Calculated properties

## monoclinic manganese vanadium oxide (MnV3O8) [C2]
r2SCAN+U results
electrons per atom (filled shells, Mn 3d): 5.1
band centre from the valence band top (filled shells, Mn 3d): -2.97 eV
electrons per atom (filled shells, V 3d): 2.9
band centre from the valence band top (filled shells, V 3d): -5.02 eV
electrons per atom (filled shells, O 2p): 4.8
band centre from the valence band top (filled shells, O 2p): -4.34 eV

## tetragonal HfMoIr6 intermetallic [P4/mmm]
DFT (r2SCAN) results
electrons per atom (filled shells, Hf 5d): 3.1
band centre from the Fermi level (filled shells, Hf 5d): -3.72 eV
electrons per atom (filled shells, Mo 4d): 5.1
band centre from the Fermi level (filled shells, Mo 4d): -3.83 eV
electrons per atom (filled shells, Ir 5d): 7.9
band centre from the Fermi level (filled shells, Ir 5d): -3.59 eV

## monoclinic CaB2S4 [P21/c]
DFT (r2SCAN) results
electrons per atom (filled shells, B 2p): 2.3
electrons per atom (filled shells, S 3p): 4.5
band centre from the valence band top (filled shells, S 3p): -2.82 eV

## triclinic C11H5AuCl2F5N [P-1]
r2SCAN+rVV10 results
electrons per atom (filled shells, C 2p): 2.6
band centre from the valence band top (filled shells, C 2p): -5.13 eV
electrons per atom (filled shells, Cl 3p): 5.4
band centre from the valence band top (filled shells, Cl 3p): -1.52 eV
electrons per atom (filled shells, F 2p): 5.2
band centre from the valence band top (filled shells, F 2p): -6.02 eV

## tetragonal La2BC2 [I4/mmm]
DFT (r2SCAN) results
electrons per atom (filled shells, La 5d): 1.9
band centre from the Fermi level (filled shells, La 5d): -2.80 eV
electrons per atom (filled shells, La 4f): 0.2
band centre from the Fermi level (filled shells, La 4f): -2.08 eV
electrons per atom (filled shells, B 2p): 2.3
electrons per atom (filled shells, C 2p): 3.3

## monoclinic Zr3Zn4Al2 intermetallic [C2/m]
DFT (r2SCAN) results
electrons per atom (filled shells, Zr 4d): 3.5
band centre from the Fermi level (filled shells, Zr 4d): -1.81 eV
electrons per atom (filled shells, Zn 3d): 9.9
band centre from the Fermi level (filled shells, Zn 3d): -7.35 eV
electrons per atom (filled shells, Al 3p): 2.9
band centre from the Fermi level (filled shells, Al 3p): -2.63 eV

## C6H18ClN3O7S [P31c]
r2SCAN+rVV10 results
electrons per atom (filled shells, N 2p): 3.9
band centre from the valence band top (filled shells, N 2p): -6.85 eV
electrons per atom (filled shells, S 3p): 1.2
band centre from the valence band top (filled shells, S 3p): -5.90 eV
electrons per atom (filled shells, Cl 3p): 5.7
band centre from the valence band top (filled shells, Cl 3p): -0.23 eV

## orthorhombic InZn2Pt2RhY3 [Amm2]
DFT (r2SCAN) results
electrons per atom (filled shells, Zn 3d): 10
band centre from the Fermi level (filled shells, Zn 3d): -7.19 eV
electrons per atom (filled shells, In 5s): 1.2
band centre from the Fermi level (filled shells, In 5s): -6.09 eV
electrons per atom (filled shells, In 5p): 2.3
band centre from the Fermi level (filled shells, In 5p): -2.90 eV

## La8O5N3 [R-3m]
DFT (r2SCAN) results
electrons per atom (filled shells, N 2p): 3.9
band centre from the Fermi level (filled shells, N 2p): -2.97 eV

## rhombohedral calcium lanthanum oxide (Ca3La4O9) [R3]
DFT (r2SCAN) results
electrons per atom (filled shells, La 5d): 1.3
band centre from the valence band top (filled shells, La 5d): -1.84 eV
electrons per atom (filled shells, La 4f): 0.2
band centre from the valence band top (filled shells, La 4f): -1.02 eV
electrons per atom (filled shells, O 2p): 4.9
band centre from the valence band top (filled shells, O 2p): -1.27 eV

## cubic LaY3Co intermetallic [Pm-3m]
DFT (r2SCAN) results
electrons per atom (filled shells, La 5d): 2.4
band centre from the Fermi level (filled shells, La 5d): -1.00 eV
electrons per atom (filled shells, La 4f): 0.1
band centre from the Fermi level (filled shells, La 4f): -0.64 eV
electrons per atom (filled shells, Y 4d): 2.0
band centre from the Fermi level (filled shells, Y 4d): -1.40 eV

## orthorhombic MgGa2 intermetallic [Pbam]
DFT (r2SCAN) results
electrons per atom (filled shells, Ga 4s): 1.2
band centre from the Fermi level (filled shells, Ga 4s): -6.63 eV
electrons per atom (filled shells, Ga 4p): 2.5
band centre from the Fermi level (filled shells, Ga 4p): -3.57 eV